DFT results

Calculations on the (100) surface of CdHg4Se4Te [I-4m2] (6.6 Å film) with PET-OMat-S (machine-learned potential) yield a γ_surf of 0.16 J/m2.
Calculations on the (100) face of AgCaPdSi2 [#119] (4.2 Å slab) with PET-OMAD-S (machine-learned potential) yield a γ_surf of 1.12 J/m2.